Within r²SCAN, a (100)-oriented surface of Ni2ScP2 in I4/mmm, no. 139 (d_slab = 5.6 Å) is found to have a γ_surf of 1.67 J/m2. The (100) surface of LaGaAl3 in I4mm (4.3 Å film) was studied in PET-OMAD-S (machine-learned potential), where its γ_surf equals 0.89 J/m2. Within HISS, a (11-20)-oriented surface of Sn2SrTe3 in P-3m1, no. 164 (d_slab = 9.0 Å) (remark: doubtful: it includes the strain energy of another functional's geometry) is found to have a γ_surf of 0.28 J/m2. Within r²SCAN, the (11-20) surface of InMnVF6 in P312 (8.2 Å film) is found to have a γ_surf of 0.35 J/m2. Within HSE06, a (100)-oriented surface of SrO2 in Cmcm, no. 63 (d_slab = 7.7 Å) is found to have a γ_surf of 0.39 J/m2. Within PBEsol, a (100)-oriented surface of ZnLiKTe2 in I-4m2, no. 119 (d_slab = 17.3 Å) is found to have a γ_surf of 0.40 J/m2. Within PBEsol, a (100)-oriented surface of Ni4Co in C2/m, no. 12 (d_slab = 10.6 Å) is found to have a γ_surf of 2.73 J/m2. Within r²SCAN+rVV10, a (100)-oriented surface of CoHfSi in P4/nmm, no. 129 (d_slab = 7.4 Å) is found to have a γ_surf of 2.88 J/m2.